We ran PBEsol on HSE06 geometries on a pair made of La substituting for Hf and a Li interstitial in m-HfO$_{2}$ (charge +1, spin 1/2, about C1 symmetry, nucleus: Li with 4 O at 1.83 to 2.02 Å and 3 Hf at 2.58 to 2.75 Å, part of the defect, 2.8 Å from the atom with the most spin) and found that its isotropic ⁷Li hyperfine coupling a is -1.25 MHz, its axial ⁷Li hyperfine coupling b (A∥ = a + 2b) is 1.33 MHz, its quadrupole coupling eQVzz/h of ⁷Li is -0.24 MHz and its net spin on the atom (in its Voronoi cell) is -0.003 electrons.
We ran HSE06 hybrid DFT on Mn on Ga's site next to interstitial Li in wurtzite GaN (P63mc) (charge +1, spin 2, about C1 symmetry, nucleus: Li with 3 N at 1.93 to 1.97 Å, 5 Ga at 2.33 to 2.44 Å and 1 Mn at 2.35 Å, part of the defect, 2.35 Å from the atom with the most spin) and found that its isotropic ⁷Li hyperfine coupling a is 1.34 MHz, its axial ⁷Li hyperfine coupling b (A∥ = a + 2b) is 2.36 MHz, its quadrupole coupling eQVzz/h of ⁷Li is -0.17 MHz, its net spin on the atom (in its Voronoi cell) is 0.023 electrons, its net s spin on the atom (in its PAW sphere) is 0.001 electrons and its net p spin on the atom (in its PAW sphere) is 0.002 electrons.